DFT results

Calculations on MnTc<sub>3</sub>Re<sub>3</sub>B<sub>3</sub> (space group P6<sub>3</sub>mc) (double counting: fixed, kelvin: 600) with PBEsol+DMFT at 600 K with a fixed double counting yield a percentage of magnetic-ion-derived states at the poorer edge of the DMFT gap E<sub>g</sub>, reported as 0 if E<sub>g</sub> is zero or set by a wide band of 0.00 %.
With r2SCAN+DMFT at 600 K with a fixed double counting, paramagnetic, we obtain for GaFe<sub>2</sub>Y<sub>2</sub>Ge<sub>3</sub> (space group Amm2) (double counting: fixed, bands: r2scan, kelvin: 600) an energy gap from paramagnetic DMFT of 0.0 eV, a largest persistent on-site moment along one axis in the paramagnetic DMFT solution of 1.39 μ_B and a largest single-axis instantaneous local moment from dynamical mean-field theory of 2.16 μ_B.